Within ωB97X-D3(BJ), the gas-phase protolysis NbH3Cp2 + N2H4 → NbH3(NH2NH)Cp + CpH is found to have a newly formed Nb–N bond distance in product 1 of 1.99 Å, a Mayer bond order between the newly bonded Nb and N atoms in the first product of 1.21, a Nb Hirshfeld charge (first product) of 0.47 e, a new H–C bond length in the second product of 1.11 Å and a Mayer bond order of the second product's new hydrogen–carbon bond of 0.92. the transition state of the gas-phase protolysis Nb((CH3)3CN)(N(CH3)2)3 + (CH3)3CNH2 → Nb((CH3)3CNH)((CH3)3CN)(N(CH3)2)2 + HN(CH3)2 (singlet path) was studied in ωB97X-D3(BJ), where its bond-breaking Nb···N distance equals 2.26 Å, its Mayer bond order of the breaking Nb–N bond equals 0.55, its bond-breaking H···N distance equals 1.29 Å, its Mayer bond order of the breaking H–N bond equals 0.46, its d(Nb–N) of the forming bond equals 2.29 Å and its MBO(Nb···N) for the bond being formed equals 0.56.